Calculated properties

Crystal; Symmetry; Case; Method; Maximum atomic displacement in the host lattice [Å]
WMoSe4; Pmma; neutral W interstitial, 24-atom cell; PBE+D3(BJ); 1.050
Co2NiSi6; C2/m; neutral O interstitial, 36-atom cell; PBE; 0.325
NbCo3Li2O8; R-3m; neutral O_i center, simulation box of 28 atoms; PBEsol; 0.771
Ni3CoSi8; Pmmm; neutral Ni_i center, simulation box of 24 atoms; r2SCAN; 0.095
LiGaSe2; R3m; neutral Se interstitial, 28-atom cell; PBE; 1.080
TaScGe2Te2; P4mm; neutral Te_i center, simulation box of 24 atoms; PBEsol; 2.240
beta-tin(IV) nitride; P63/m; neutral O_i center, simulation box of 28 atoms; PBE; 0.583
tantalum monocarbide (TaC); P63mc; neutral Ta_i center, simulation box of 32 atoms; PBEsol; 0.605
TaLaBa2O6; Pm; neutral Ta_i center, simulation box of 30 atoms; r2SCAN; 1.152
wulfenite (lead(II) molybdate); I41/a; neutral Mo_i center, simulation box of 24 atoms; r2SCAN; 0.431
ordered Sn0.2Si0.8; Cm; neutral Sn_i center, simulation box of 30 atoms; PBE; 2.547
Cu2As; P4/nmm; neutral Cu interstitial, 24-atom cell; PBEsol; 0.226